DFT results

BaCaMgSe3 (Cmcm)
functional: r2SCAN+rVV10
electron effective mass m_n* (density of states): 0.50 m0
N_C (300 K): 8.8e+18 per cm³
energy separation to the next conduction band: 0.54 eV
effective mass of holes: 0.96 m0
m_h* (DOS): 1.3 m0
300 K effective density of valence-band states N_V: 3.9e+19 per cm³